Within optB88-vdW//rev-vdW-DF2, 1,3-C6H8 on PF3-precovered Ru(0001) (2.9 nm⁻²) (1.02 nm² cell, chd: 1,3-cyclohexadiene) (remark: the same calculation in rev-vdW-DF2 missed its lab check on clean surfaces) is found to have an adsorption energy (negative values indicate binding) of -2.31 eV and an adsorption energy difference from the bare surface (positive if weaker) of -0.02 eV. Cl atom on the mixed Al/Co-terminated CoAl(110) surface bearing 6.6 CH3/nm² (in-plane cell area 0.91 nm²) was studied in optB88-vdW//rev-vdW-DF2 (remark: the same calculation in rev-vdW-DF2 missed its lab check on clean surfaces), where its adsorption energy (negative values indicate binding) equals -3.18 eV and its adsorption energy difference from the bare surface (positive if weaker) equals 0.57 eV. Within RPBE-D3//r2SCAN+rVV10, (benzene)(1,3-cyclohexadiene)ruthenium adsorbed on bare monoclinic WO3(001) (non-dissociative adsorption, θ = 0.92 nm⁻²) (remark: not checked against measurements; the gap nearly closes, so it's sensitive to the cell and method) is found to have an E_ads (negative for stable adsorption) of -1.45 eV. Within RPBE//rev-vdW-DF2, an adsorbed I atom on the Si-terminated Mo3Si(110) surface precovered with 17.7 Mo atoms/nm² (in-plane cell area 1.35 nm²) (remark: the same calculation in rev-vdW-DF2 missed its lab check on clean surfaces) is found to have an adsorption energy (negative values indicate binding) of -3.85 eV and an adsorption energy difference from the bare surface (positive if weaker) of -1.83 eV. Within r2SCAN+rVV10, trisilylamine adsorbed on bare wurtzite ZnO(10-10) (non-dissociative adsorption, θ = 0.75 nm⁻²) (remark: not checked against measurements; at best metastable, as a reacted form is lower in r2SCAN+rVV10) is found to have an E_ads (negative for stable adsorption) of -1.32 eV. Within RPBE//rev-vdW-DF2, chd adsorbed on Mo(110) precovered with 1.1 PhMe per nm² (1.75 nm² cell, chd: 1,3-cyclohexadiene) (remark: the same calculation in rev-vdW-DF2 missed its lab check on clean surfaces) is found to have an adsorption energy (negative values indicate binding) of -0.71 eV. Within r2SCAN+rVV10//rev-vdW-DF2, Ir(CH2CHCH2)3/Ir(100) (remark: the same calculation in rev-vdW-DF2 missed its lab check) is found to have an adsorption energy (negative values indicate binding) of -2.21 eV and a formation energy E_f with respect to solid iridium and gaseous CH4 and H2 of 9.61 eV. atomic fluorine on the silicon-terminated (112) face of tetragonal WSi2 precovered with chlorine at 4.8 atoms/nm² (in-plane cell area 1.24 nm²) was studied in r2SCAN+rVV10//rev-vdW-DF2 (remark: the same calculation in rev-vdW-DF2 missed its lab check on clean surfaces; the surface itself rearranges; the layer rearranges into a higher form than its reference, and a lower one may exist), where its adsorption energy (negative values indicate binding) equals -4.88 eV and its adsorption energy difference from the bare surface (positive if weaker) equals 0.73 eV. TiF4 on Si-terminated C54 TiSi2(111) with 5.9 preadsorbed I atoms per nm² (in-plane cell area 1.36 nm²) was studied in rev-vdW-DF2 (remark: this method missed its lab check on clean surfaces; the layer has a lower arrangement that the search missed), where its adsorption energy (negative values indicate binding) equals -0.28 eV and its adsorption energy difference from the bare surface (positive if weaker) equals -0.05 eV. W(CO)6 on fluorinated anatase-phase TiO2(101) with terminal and bridging F densities of 5.2 and 5.2 nm⁻² (non-dissociative adsorption, θ = 0.86 nm⁻²) was studied in HSE06-D3//r2SCAN+rVV10 (remark: not checked against measurements; the gap nearly closes, so it's sensitive to the cell and method), where its E_ads (negative for stable adsorption) equals -0.62 eV. O3 on Rh(111) with 3.0 preadsorbed PF3 per nm² (in-plane cell area 1.01 nm²) was studied in r2SCAN+rVV10//rev-vdW-DF2 (remark: the same calculation in rev-vdW-DF2 missed its lab check on clean surfaces; an adsorbed state may be short-lived; only a state on top of the layer, and a chemisorbed one may have been missed; it may split as it lands; the slab's lower magnetic state isn't used), where its adsorption energy (negative values indicate binding) equals -0.19 eV. Within optB88-vdW//rev-vdW-DF2, Co(EtCp)2 adsorbed on Si-terminated CoSi2(111) precovered with 4.7 I per nm² (in-plane cell area 1.49 nm²) (remark: the same calculation in rev-vdW-DF2 missed its lab check on clean surfaces; includes a transfer of charge that depends on the cell, and is probably overstated) is found to have an adsorption energy (negative values indicate binding) of -1.84 eV and an adsorption energy difference from the bare surface (positive if weaker) of 0.10 eV.